Calculated properties

Q: What does RPBE//rev-vdW-DF2 give for the reaction Ru(dmpd)2(g) + 28 H2O(g) → Ru(s) + 14 CO2(g) + 39 H2(g) (dmpd: 2,4-dimethylpentadienyl) (remark: this method missed its lab check, putting depositions too far uphill)?
A: The electronic energy change of the reaction, ΔE is 12.03 eV, the ΔG_rxn (200 °C, each gas at 1 bar) is -7.34 eV, the ΔG_rxn (300 °C, each gas at 1 bar) is -9.93 eV and the ΔG_rxn (400 °C, each gas at 1 bar) is -12.63 eV.